First-principles data

MgTi4N5 [Immm] by PBEsol => lowest ω_opt(Γ) (< 0 if imaginary) 166.0 cm-1
Ru2IrSi3 [P4/mmm] by PET-OMAD-S (machine-learned potential) => lowest ω_opt(Γ) (< 0 if imaginary) 77.07 cm-1
KNaCd2Sb2 [P-3m1] by PET-OMAD-S (machine-learned potential) => lowest ω_opt(Γ) (< 0 if imaginary) 46.09 cm-1
Ta3Mo8 [C2/m] by PET-MAD-S 1.6 (machine-learned potential) => lowest ω_opt(Γ) (< 0 if imaginary) 113.1 cm-1
La3CrAl3Ge2 [P-62m] by PBEsol => lowest ω_opt(Γ) (< 0 if imaginary) 99.23 cm-1
K2YO6I [Fm-3m] by PBEsol => lowest ω_opt(Γ) (< 0 if imaginary) 95.17 cm-1
HfTiNbSn [P4mm] by PBEsol => lowest ω_opt(Γ) (< 0 if imaginary) 126.4 cm-1
In2SeS [P2/m] by PET-OMAD-S (machine-learned potential) => lowest ω_opt(Γ) (< 0 if imaginary) 34.77 cm-1